* quartz (silica) (space group P3221, No. 154), pair made of a carbon atom occupying a silicon lattice site and fluorine at an interstitial site, spin-polarized, total moment 1 μB at charge state -2 and 0 μB at charge state -3: HSE (remark: it has rearranged away from the named sites; the pair isn't bound at some charges; an unsure charge correction; from an extrapolated curve; such values missed their lab check) relaxation energy (charge -3, from the geometry of charge -2) 3.32 eV
* Si–O bond cleavage in Si(OSiH3)F2-OSiH3 (a cluster model of SiO2) by OH⁻ in aqueous solution, no extra explicit H2O, [etchant] = 1 M, associative mechanism: PBE0-D3(BJ)/SMD//B3LYP-D4 (remark: this method missed its lab check; with so few waters the separated reactants lie too high, so the etchant seems too reactive) Gibbs energy of the reactant complex relative to the separated reactants (25 °C) 20.3 kJ/mol, Gibbs energy of the first transition state relative to the separated reactants (Si-O forms, 25 °C) 41.5 kJ/mol, Gibbs energy of the intermediate relative to the separated reactants (adduct, 25 °C) -104.4 kJ/mol, Gibbs energy of the second transition state relative to the separated reactants (Si-O breaks and H transfer, 25 °C) -36.8 kJ/mol, Gibbs energy of the product complex relative to the separated reactants (25 °C) -77.0 kJ/mol
* CF2 adsorption on GaN(10-10) bearing Ga–NH2 and N–H terminations, one per top atom, intact molecule, surface coverage 1.01 nm^-2: HSE06-D3//r2SCAN+rVV10 (remark: not checked against measurements; at best metastable, as a reacted form is lower in r2SCAN+rVV10) adsorption energy (negative if bound) -1.18 eV
* amorphous phase of In-Ga-Zn-O with 1:4:1 cation stoichiometry, Zn atom (bonded to 5 O; 2.54 Å from the defect) at interstitial H (charge +1; as a hydroxyl; nearest metals Zn at 2.5 Å, Ga at 2.6 Å, In at 2.6 Å, Ga at 2.8 Å and Ga at 2.8 Å): r²SCAN (remark: not checked against measurements; a learned potential made the glass; includes a lasting rearrangement of the glass; without the cell's charged background, about 0.2 eV higher per unit of positive charge; with the core hole its sign may differ) initial-state Zn 1s binding-energy shift (relative to its element's mean in the defect-free film) -0.29 eV, initial-state Zn 1s binding-energy shift (relative to the same atom without the defect) 0.25 eV